{"compound": "O interstitial in 3:1:1 (In:Ga:Zn) amorphous In-Ga-Zn oxide", "system": "at a site where it rests at charge 0 as a peroxide ion, with O bonded to Ga at 2.08 Å, In at 2.11 Å, and O bonded to In at 2.18 Å, In at 2.24 Å, In at 2.43 Å, Fermi level at the conduction band minimum, against ½O2", "method": "HSE06 (relaxed in HSE06)", "remark": "a learned potential made the glass; not checked against measurements, and a related check on crystals missed; one site in one model", "formation energy (charge 0) [eV]": 1.07, "formation energy (charge -2) [eV]": -0.85}
{"compound": "a-Si3N4 with 4.3 NH2/nm² and 4.3 NH/nm²", "system": "RuO4 adsorbed on a full inhibitor layer of hexafluoroacetylacetone (enol) (bound by Hhfac + NH2* → C5HO2F6* + NH3; 1.7 per nm²), less one molecule per cell,, 1.16 nm² cell", "method": "optB88-vdW//r²SCAN+rVV10", "remark": "not checked against measurements; one patch of a glass that a learned potential made; the slab has a lower form", "molecular adsorption energy (negative if bound) [eV]": -0.86}
{"compound": "a free-standing (001) film of 6 cation layers cut from monoclinic (P21/c) HfO2", "system": "at +3% biaxial strain, bare", "method": "HSE06 on r²SCAN+rVV10 geometries", "remark": "not checked against measurements; the k-mesh can miss a band edge", "electron affinity (from the bulk band edge, mean of both faces) [eV]": 2.67}
{"compound": "gaseous VO2", "system": "name: vanadium dioxide", "method": "ωB97M-V//ωB97X-D3(BJ)", "remark": "not checked against measurements; unsure, as CCSD(T) disagrees; the double hybrid and the other functionals disagree", "vertical ionization energy [eV]": 9.25}